Compound & Space group & Case & Theory & Remark & Result \\
\hline
rutile SnO2 & P42/mnm & C on O's site, net spin 1 μB at charge +5 and 0 μB at charge +4, in a metastable form at charge +5 & DFT-HSE06 & it has rearranged away from the named sites; one charge is never the lowest (negative U); the same atoms are lower as another defect; a lower electronic state was found; an unsure charge correction; such energies were too low in their lab check & vertical emission energy for recombination of a conduction band electron with the defect in charge state +5 0.87 eV; E$_{opt}$ (vertical), hole photoionization to the valence band from charge +5 1.99 eV \\
cubic diamond (C) & - & Zn at a substitutional site, spin magnetic moments of 3 and 2 μB in charge states +1 and 0, respectively & DFT-HSE06 & the spin is unsure; such energies were too low in their lab check & vertical emission energy for recombination of a conduction band electron with the defect in charge state +1 4.15 eV; vertical optical ionization energy, electron to the conduction band, initial charge state 0 4.51 eV; vertical emission energy for recombination of a valence band hole with the defect in charge state 0 0.78 eV; E$_{opt}$ (vertical), hole photoionization to the valence band from charge +1 1.15 eV \\
GaAs & - & vacancy on the As sublattice complexed with a B-for-Ga substitution, spin-polarized, total moment 0 μB at charge state +1 and 1 μB at charge state 0, not the lowest-energy structure but a metastable one at charge state 0 & DD-r2SCAN & such values missed their lab check & vertical emission energy for recombination of a conduction band electron with the defect in charge state +1 0.26 eV; vertical optical ionization energy, electron to the conduction band, initial charge state 0 0.59 eV; vertical emission energy for recombination of a valence band hole with the defect in charge state 0 0.75 eV; E$_{opt}$ (vertical), hole photoionization to the valence band from charge +1 1.09 eV \\
Ge & - & S at a substitutional site complexed with C at a substitutional site, spin magnetic moments of 1 and 0 μB in charge states +1 and 0, respectively & DFT-r2SCAN & such energies were too low in their lab check & vertical emission energy for recombination of a conduction band electron with the defect in charge state +1 0.28 eV; vertical optical ionization energy, electron to the conduction band, initial charge state 0 0.43 eV; E$_{opt}$ (vertical), hole photoionization to the valence band from charge +1 0.17 eV \\
MgO & - & Cu-for-Mg substitution, spin magnetic moments of 2 and 1 μB in charge states +1 and 0, respectively & DFT-r2SCAN & such energies were too low in their lab check & vertical emission energy for recombination of a conduction band electron with the defect in charge state +1 3.37 eV; vertical optical ionization energy, electron to the conduction band, initial charge state 0 5.52 eV; vertical emission energy for recombination of a valence band hole with the defect in charge state 0 0.17 eV; E$_{opt}$ (vertical), hole photoionization to the valence band from charge +1 2.32 eV \\
HfZrO$_4$ & Pc, no. 7 & S-for-O substitution, on the O sublattice with 2 Hf and 1 Zr neighbours, average bond length 2.11 Å, total magnetization 0 μB for q = +4 and 1 μB for q = +3, in a metastable structure at q = +4 & DFT-HSE06 & it has rearranged away from the named sites; one charge is never the lowest (negative U); such energies were too low in their lab check & vertical emission energy for recombination of a conduction band electron with the defect in charge state +4 1.92 eV \\
quartz (SiO$_2$) & P3$_2$21, no. 154 & Sn-for-Si substitution complexed with a S-for-O substitution, spin magnetic moments of 1 and 0 μB in charge states +1 and 0, respectively & DFT-r2SCAN & such energies were too low in their lab check & vertical emission energy for recombination of a conduction band electron with the defect in charge state +1 4.86 eV; E$_{opt}$ (vertical), hole photoionization to the valence band from charge +1 1.74 eV \\
diamond cubic Si & Fd-3m & Al on Si's site next to interstitial C, net spin 1 μB at charge 0 and 0 μB at charge -1, in a metastable form at charge -1 & HISS & such values missed their lab check & vertical emission energy for recombination of a conduction band electron with the defect in charge state 0 0.11 eV; vertical optical ionization energy, electron to the conduction band, initial charge state -1 0.36 eV; vertical emission energy for recombination of a valence band hole with the defect in charge state -1 1.06 eV; E$_{opt}$ (vertical), hole photoionization to the valence band from charge 0 1.31 eV \\
ZnO & - & vacancy on the Zn sublattice complexed with a N-for-O substitution, spin magnetic moments of 2 and 1 μB in charge states -1 and -2, respectively & DFT-r2SCAN & one charge is never the lowest (negative U); such energies were too low in their lab check & vertical emission energy for recombination of a conduction band electron with the defect in charge state -1 0.14 eV; vertical optical ionization energy, electron to the conduction band, initial charge state -2 0.85 eV; vertical emission energy for recombination of a valence band hole with the defect in charge state -2 0.41 eV; E$_{opt}$ (vertical), hole photoionization to the valence band from charge -1 1.12 eV \\
CuAu-I ordered InGaAs$_2$ & - & Au-for-Ga substitution, spin magnetic moments of 0 and 1 μB in charge states 0 and -1, respectively & HISS & the spin is unsure; such values missed their lab check & vertical emission energy for recombination of a conduction band electron with the defect in charge state 0 0.50 eV; vertical optical ionization energy, electron to the conduction band, initial charge state -1 0.69 eV; vertical emission energy for recombination of a valence band hole with the defect in charge state -1 0.26 eV; E$_{opt}$ (vertical), hole photoionization to the valence band from charge 0 0.45 eV \\
3C-SiC & F$\bar{4}$3m, no. 216 & Zn-for-Si substitution, spin magnetic moments of 2 and 1 μB in charge states 0 and -1, respectively & DD-r2SCAN & such values missed their lab check & vertical emission energy for recombination of a conduction band electron with the defect in charge state 0 1.31 eV; vertical optical ionization energy, electron to the conduction band, initial charge state -1 1.97 eV; vertical emission energy for recombination of a valence band hole with the defect in charge state -1 0.63 eV; E$_{opt}$ (vertical), hole photoionization to the valence band from charge 0 1.29 eV \\
wurtzite BeO & P63mc & B on Be's site, net spin 1 μB at charge 0 and 0 μB at charge -1 & DFT-HSE06 & one charge is never the lowest (negative U); such energies were too low in their lab check & vertical emission energy for recombination of a conduction band electron with the defect in charge state 0 0.37 eV; vertical optical ionization energy, electron to the conduction band, initial charge state -1 5.37 eV; vertical emission energy for recombination of a valence band hole with the defect in charge state -1 4.20 eV; E$_{opt}$ (vertical), hole photoionization to the valence band from charge 0 9.20 eV \\
α-Al$_2$O$_3$ & - & Co-for-Al substitution, spin magnetic moments of 3 and 2 μB in charge states -1 and -2, respectively & DFT-r2SCAN & such energies were too low in their lab check & vertical emission energy for recombination of a conduction band electron with the defect in charge state -1 0.36 eV; vertical optical ionization energy, electron to the conduction band, initial charge state -2 2.52 eV; vertical emission energy for recombination of a valence band hole with the defect in charge state -2 4.63 eV; E$_{opt}$ (vertical), hole photoionization to the valence band from charge -1 6.79 eV \\
monoclinic ZrO$_2$ & P2$_1$/c, no. 14 & interstitial C, spin-polarized, total moment 1 μB at charge state +3 and 0 μB at charge state +2, not the lowest-energy structure but a metastable one at charge state +2 & DD-r2SCAN & one charge is never the lowest (negative U); such values missed their lab check & vertical emission energy for recombination of a conduction band electron with the defect in charge state +3 1.20 eV; vertical optical ionization energy, electron to the conduction band, initial charge state +2 4.90 eV \\
polar orthorhombic HfO$_2$ & Pca2$_1$, no. 29 & La-for-Hf substitution, spin magnetic moments of 3 and 2 μB in charge states +2 and +1, respectively & DFT-r2SCAN & the same atoms are lower as another defect; the spin is unsure; one charge would lose its carrier to a band; such energies were too low in their lab check & vertical emission energy for recombination of a conduction band electron with the defect in charge state +2 4.25 eV; E$_{opt}$ (vertical), hole photoionization to the valence band from charge +2 0.68 eV \\
h-BN & - & C-for-N substitution, spin magnetic moments of 0 and 1 μB in charge states +1 and 0, respectively & HISS & such values missed their lab check & vertical emission energy for recombination of a conduction band electron with the defect in charge state +1 5.72 eV; E$_{opt}$ (vertical), hole photoionization to the valence band from charge +1 0.53 eV \\
AlN & - & Pd-for-Al substitution, spin magnetic moments of 2 and 1 μB in charge states -1 and -2, respectively & DD-r2SCAN & such values missed their lab check & vertical emission energy for recombination of a conduction band electron with the defect in charge state -1 1.93 eV; vertical optical ionization energy, electron to the conduction band, initial charge state -2 3.28 eV; vertical emission energy for recombination of a valence band hole with the defect in charge state -2 3.37 eV; E$_{opt}$ (vertical), hole photoionization to the valence band from charge -1 4.72 eV \\
β-Ga$_2$O$_3$ & C2/m, no. 12 & vacancy on the Ga sublattice complexed with a N-for-O substitution, mean bond lengths 1.84 Å to the 4 O neighbours of the Ga site and 1.87 Å to the 3 Ga neighbours of the O site, net magnetization 1 μB at charge -1 and 0 μB at charge -2, metastable configuration of charge -1 & DFT-HSE06 & one charge is never the lowest (negative U); the host also self-traps holes; such energies were too low in their lab check & vertical emission energy for recombination of a valence band hole with the defect in charge state -2 0.77 eV; E$_{opt}$ (vertical), hole photoionization to the valence band from charge -1 4.02 eV \\
zircon (ZrSiO$_4$) & - & N-for-O substitution, spin-polarized, total moment 2 μB at charge state +3 and 1 μB at charge state +2, not the lowest-energy structure but a metastable one at charge state +2 & DFT-HSE06 & one charge is never the lowest (negative U); the same atoms are lower as another defect; such energies were too low in their lab check & vertical emission energy for recombination of a conduction band electron with the defect in charge state +3 2.88 eV; vertical optical ionization energy, electron to the conduction band, initial charge state +2 6.35 eV; vertical emission energy for recombination of a valence band hole with the defect in charge state +2 0.10 eV; E$_{opt}$ (vertical), hole photoionization to the valence band from charge +3 3.58 eV \\
A-type La$_2$O$_3$ & - & Fe-for-La substitution, spin magnetic moments of 6 and 5 μB in charge states +1 and 0, respectively & DD-r2SCAN & the host also self-traps holes; such values missed their lab check & vertical emission energy for recombination of a valence band hole with the defect in charge state 0 0.18 eV; E$_{opt}$ (vertical), hole photoionization to the valence band from charge +1 2.42 eV \\
β-Si3N4 & P63/m & C on Si's site next to a vacancy of N, on the N site with 3 Si neighbours at a mean 1.73 Å, net spin 0 μB at charge +1 and 1 μB at charge 0 & DFT-HSE06 & such energies were too low in their lab check & vertical emission energy for recombination of a conduction band electron with the defect in charge state +1 1.80 eV; vertical optical ionization energy, electron to the conduction band, initial charge state 0 3.83 eV; vertical emission energy for recombination of a valence band hole with the defect in charge state 0 1.94 eV; E$_{opt}$ (vertical), hole photoionization to the valence band from charge +1 3.96 eV \\
anatase (TiO$_2$) & - & Cu-for-Ti substitution, spin magnetic moments of 2 and 1 μB in charge states -1 and -2, respectively & DFT-HSE06 & such energies were too low in their lab check & vertical emission energy for recombination of a conduction band electron with the defect in charge state -1 1.09 eV; vertical optical ionization energy, electron to the conduction band, initial charge state -2 3.14 eV \\
c-In$_2$O$_3$ & - & Tc-for-In substitution, In site with 6 O ligands, mean bond length 2.19 Å, net spin moment 1 μB when the charge is +3 and 2 μB when it is +2 & HISS & such values missed their lab check & vertical emission energy for recombination of a conduction band electron with the defect in charge state +3 1.40 eV \\
AlAs & - & vacancy on the Al sublattice, spin magnetic moments of 3 and 2 μB in charge states 0 and -1, respectively & HISS & the spin is unsure; such values missed their lab check & vertical emission energy for recombination of a conduction band electron with the defect in charge state 0 1.05 eV; vertical optical ionization energy, electron to the conduction band, initial charge state -1 1.73 eV; vertical emission energy for recombination of a valence band hole with the defect in charge state -1 0.65 eV; E$_{opt}$ (vertical), hole photoionization to the valence band from charge 0 1.33 eV \\
HfSiO$_4$ & I4$_1$/amd, no. 141 & Si on the Hf site, spin magnetic moments of 0 and 1 μB in charge states 0 and -1, respectively & DFT-HSE06 & such energies were too low in their lab check & vertical emission energy for recombination of a conduction band electron with the defect in charge state 0 0.13 eV; vertical optical ionization energy, electron to the conduction band, initial charge state -1 4.30 eV; vertical emission energy for recombination of a valence band hole with the defect in charge state -1 2.94 eV; E$_{opt}$ (vertical), hole photoionization to the valence band from charge 0 7.11 eV \\
zinc-blende SiGe & - & vacancy on the Ge sublattice complexed with a C-for-Si substitution, alloy with ordered site occupancy, spin-only moment 0 μ_B at charge state 0, 1 μ_B at charge state -1 & DD-r2SCAN & the same atoms are lower as another defect; the spin is unsure; may be a broken-symmetry spin state; such values missed their lab check & vertical emission energy for recombination of a conduction band electron with the defect in charge state 0 0.36 eV; vertical optical ionization energy, electron to the conduction band, initial charge state -1 0.87 eV; vertical emission energy for recombination of a valence band hole with the defect in charge state -1 0.23 eV; E$_{opt}$ (vertical), hole photoionization to the valence band from charge 0 0.74 eV \\
CdTe & - & Pb-for-Cd substitution, spin magnetic moments of 0 and 1 μB in charge states +2 and +1, respectively & HISS & such values missed their lab check & vertical emission energy for recombination of a conduction band electron with the defect in charge state +2 1.31 eV; E$_{opt}$ (vertical), hole photoionization to the valence band from charge +2 0.54 eV \\
GaP & - & Hf-for-Ga substitution, spin magnetic moments of 1 and 2 μB in charge states 0 and -1, respectively & DFT-HSE06 & such energies were too low in their lab check & vertical emission energy for recombination of a conduction band electron with the defect in charge state 0 0.07 eV; vertical optical ionization energy, electron to the conduction band, initial charge state -1 0.21 eV; vertical emission energy for recombination of a valence band hole with the defect in charge state -1 2.05 eV; E$_{opt}$ (vertical), hole photoionization to the valence band from charge 0 2.18 eV \\
cubic Y2O3 & Ia-3 & Fe on Y's site, on the Y site with 6 O neighbours at a mean 2.28 Å, net spin 5 μB at charge 0 and 4 μB at charge -1 & DD-r2SCAN & such values missed their lab check & vertical emission energy for recombination of a conduction band electron with the defect in charge state 0 1.37 eV; vertical optical ionization energy, electron to the conduction band, initial charge state -1 4.02 eV \\